At the r2SCAN meta-GGA level, hexagonal HoMn6Ge6 (P6/mmm, hexagonal) shows a plasma frequency of 2.05 eV, a root-mean-square Fermi velocity of 3.22 ×10⁵ m/s, a resistivity–mean free path product (ρλ) of 39.2 ×10⁻¹⁶ Ω m², a plasma frequency along the direction where it is lowest of 1.25 eV, an ω_p,max of 2.35 eV and a ρλ along the most favorable axis of 30.4 ×10⁻¹⁶ Ω m². According to r2SCAN meta-GGA, monoclinic ZnSnO2 (C2/m, monoclinic) has a Zn 3d orbital occupancy per atom of 9.9, a band center ε_3d − E_VBM of occupied Zn states of -5.60 eV, a Sn 5s orbital occupancy per atom of 1.5, a band center ε_5s − E_VBM of occupied Sn states of -4.63 eV, a Sn 5p orbital occupancy per atom of 1.3 and a band center ε_5p − E_VBM of occupied Sn states of -3.36 eV.